Computed values

| Compound | System | Method | Remark | Result |
|---|---|---|---|---|
| AlCpCl2 adsorbed on Al-terminated D023-ZrAl3(110) | - | RPBE//rev-vdW-DF2 | the same calculation in rev-vdW-DF2 missed its lab check | adsorption energy (negative values indicate binding) -1.07 eV; formation energy ΔE_f with respect to solid aluminum and gaseous CH4, HCl and H2 3.35 eV |
| beta-gallium sesquioxide | defect pair of a zinc atom occupying a gallium lattice site and an iron atom occupying a gallium lattice site, charge 0, spin 2, on the Ga site with 4 O at a mean 1.84 Å and the Ga site with 6 O at a mean 2.00 Å, about C1 symmetry, nucleus: Fe with 6 O at 1.75 to 2.13 Å, part of the defect and with the most spin | PBEsol on HSE06 geometries | - | N↑ − N↓ in the atom's Voronoi cell 3.154 electrons |
| the gas-phase ligand exchange Sn(CH3)4 + SiCl(CH3)3 → Sn(CH3)3Cl + Si(CH3)4 | - | transition-state theory with Eckart tunneling on ωB97M-V//ωB97X-D3(BJ) | not checked against measurements | common logarithm of the high-pressure limiting rate coefficient in cm³ molecule⁻¹ s⁻¹ at 100 °C -42.8; common logarithm of the high-pressure limiting rate coefficient in cm³ molecule⁻¹ s⁻¹ at 200 °C -36.9; common logarithm of the high-pressure limiting rate coefficient in cm³ molecule⁻¹ s⁻¹ at 300 °C -33.0; common logarithm of the high-pressure limiting rate coefficient in cm³ molecule⁻¹ s⁻¹ at 400 °C -30.3 |
| gaseous BMe2(OtBu) | name: (tert-butoxy)dimethylborane | binary-encounter-Bethe (BEB) theory on G0W0 levels//ωB97X-D3(BJ) | not checked against measurements | 100 eV total electron ionisation (EI) cross-section 21.0 Å²; 200 eV total electron ionisation (EI) cross-section 16.7 Å²; 500 eV total electron ionisation (EI) cross-section 9.77 Å²; 1000 eV total electron ionisation (EI) cross-section 5.92 Å² |
| Pt(111)/wz-Al0.67Sc0.33N(0001)/Pt(111) heterostructure under short-circuit conditions | 8 cation planes thick, ordered alloy with zigzag chains of the rarer cation, fcc Pt strained to fit the film, abrupt single-domain model, with Ga in place of all the outermost cations at its top interface, polarized toward the top interface, planes counted from the interface that the polarization points away from | r2SCAN+rVV10 | not checked against measurements | out-of-plane polar shift between the cation and anion sublattices at cation layer 1 0.44 Å; out-of-plane polar shift between the cation and anion sublattices at cation layer 2 0.52 Å; out-of-plane polar shift between the cation and anion sublattices at cation layer 3 0.52 Å; out-of-plane polar shift between the cation and anion sublattices at cation layer 4 0.52 Å; out-of-plane polar shift between the cation and anion sublattices at cation layer 5 0.51 Å; out-of-plane polar shift between the cation and anion sublattices at cation layer 6 0.50 Å |
| one Br atom on free-standing graphene with a divacancy whose 4 rim atoms each carry one H | - | RPBE-D3(0) on r2SCAN+rVV10 geometries | barely checked against measurements | E_ads at the preferred site (vs. isolated atom, > 0 if bound) 0.95 eV; ΔE relative to ½ Br2, deepest site 0.17 eV; energy of the deepest site relative to adsorption on the pristine sheet -0.14 eV |
| the transition state of the gas-phase ligand exchange Ni(CH2CHCH2)Cp + SiH2I2 → NiCpI + SiH2ICH2CHCH2 | singlet path, step 1 of 2 | ωB97X-D3(BJ) | - | magnitude of the imaginary vibrational frequency 115 1/cm; r(Ni–Si) for the extra bond linking the two reactants 2.70 Å; Mayer bond order of the additional Ni–Si bond between the two reactants 0.24; overall charge on the first reactant's atoms by Hirshfeld (stockholder) partitioning -0.11 e |
| wurtzite aluminium nitride | defect pair of interstitial hydrogen and an yttrium atom occupying an aluminum lattice site, charge 0, spin 1/2, about Cs symmetry, nucleus: N with 3 Al at 1.87 Å and 1 Y at 2.22 Å, 2.28 Å from the atom with the most spin | DD-PBE0 on HSE06 geometries | this charge is never the stable one | ¹⁴N isotropic hyperfine coupling constant 5.62 MHz; ¹⁴N anisotropic hyperfine constant b (A∥ = a + 2b) 2.41 MHz; ¹⁴N nuclear quadrupole coupling constant -1.03 MHz; N↑ − N↓ in the atom's Voronoi cell 0.041 electrons |